{"formula": "Ti3NiS6", "sg": "R-3", "case": "(11-20) facet, 11.5 Å slab", "xc": "vdW-DF2", "calculated band gap [eV]": 0.0, "lab value": "bulk Ni0.3333TiS2 (alloy): band gap = 0 eV (a metal, no gap)"}